Calculated properties

When a substitutional B impurity at the Ta site in orthorhombic SrBi2Ta2O9 (Cmc21, orthorhombic) is calculated with DD-RSH-CAM, the transition level above valence band (+4/+3) is 0.72 eV and the transition level below conduction band (+4/+3) is 3.71 eV.
When a bilayer of SnSSe (Se-Sn-S from the bottom) on PtSe2 in AbC AcB stacking (site order bottom to top, uppercase = anion, coherently strained layers) is calculated with rev-vdW-DF2 with spin-orbit coupling (remark: not checked against measurements; rough, as the gap is nearly or fully closed), the calculated band gap is 0.1 eV.
When an O atom (bonded to 2 Ga and 2 Zn; to 1 Ga and 2 Zn without the defect; 3.62 Å from the defect) at an O vacancy (charge +2; the missing O was bonded to 1 Ga and 3 Zn; nearest metals Zn at 2.0 Å, Zn at 2.1 Å, Zn at 2.1 Å, Ga at 2.5 Å and Zn at 3.2 Å) in amorphous multicomponent oxide with In, Ga and Zn cations in a mole ratio of 1:3:6 is calculated with HSE06 on r2SCAN geometries (remark: such values missed their lab check; a learned potential made the glass), the quadrupole coupling C_Q of ¹⁷O is -1.98 MHz.
When an adsorbed Ti monomer on compressively strained Cu(100) (3%, biaxial) is calculated with r2SCAN+rVV10, the distance to the nearest Cu atom (at its lowest site) is 2.52 Å, the height above the clean surface's outermost atom (at its lowest site) is 1.84 Å, the Bader charge (at its lowest site) is 0.95 e and the magnitude of its Hirshfeld spin moment (at its lowest site) is 1.86 μB.